Computed values

When Ba3GeS [Pnma] (temperature: 300) is calculated with Boltzmann equation in PET-MAD, on a structure that the potential relaxed and DFT didn't, the share of the lattice thermal conductivity that is tunnelling between modes at 300 K by the Boltzmann equation in a learned potential is 24 %, the share of the heat-carrying phonons' scattering that is by four-phonon collisions at 300 K by the Boltzmann equation in a learned potential is 10 % and the free path beyond which half of the heat is carried at 300 K by the Boltzmann equation in a learned potential is 6.4 nm.